NbSe2Cl2 in P-1 by vdW-DF-cx → density 4.56 g/cm³, energy above competing phases -2 meV/atom
LiLuTe2 in P-3m1, temperature: 600, bands: hse06, doping: 20 by r²SCAN's bands fitted to HSE06's (with spin-orbit coupling) → band gap of the bands used, in HSE06 with spin-orbit coupling, negative for an overlap 1.29 eV